Simulation summary

Crystal, Space group, Theory, Result
Ru2SbAs3, Pm, r2SCAN, "electrons per atom (filled shells, Ru 4d) 7.4; band centre from the valence band top (filled shells, Ru 4d) -2.40 eV; electrons per atom (filled shells, Sb 5s) 1.6; band centre from the valence band top (filled shells, Sb 5s) -9.34 eV; electrons per atom (filled shells, Sb 5p) 3.1; band centre from the valence band top (filled shells, Sb 5p) -3.40 eV"
Au2 Pt3, R-3m, r2SCAN, states at the Fermi level per eV per atom of its element (Pt 5d) 1.42; states at the Fermi level per eV per atom of its element (Au 5d) 0.24
Cu1 Mn2 Zn6, P6/mmm, r2SCAN, nearest neighbours (Zn–Zn) 2.42 Å; nearest neighbours (Cu–Cu) 2.70 Å; nearest neighbours (Mn–Mn) 2.70 Å
LaMg2Bi2, P-3m1, r2SCAN+rVV10, states at the Fermi level 0.50 per eV per atom
Ag1 La5 Pt2, I4/mcm, r2SCAN, elastic constant (C11) 59.2 GPa; elastic constant (C12) 50.7 GPa; elastic constant (C13) 36.7 GPa; elastic constant (C33) 50.1 GPa; elastic constant (C44) 8.2 GPa; elastic constant (C66) 8.2 GPa
Br1 Nd3 S8 Si2, C2/c, r2SCAN, "electrons per atom (filled shells, Nd 5d) 1.7; electrons per atom (filled shells, Si 3p) 2.2; electrons per atom (filled shells, S 3p) 4.7; band centre from the valence band top (filled shells, S 3p) -2.07 eV; electrons per atom (filled shells, Br 4p) 5.5; band centre from the valence band top (filled shells, Br 4p) -1.52 eV"
Mg3In2Sn4, C2/m, r2SCAN, energy of formation 0.00 eV/atom
Ba2 Mn1 Nb1 O6, C2/c, r2SCAN+U, net moment 0.00 μB/atom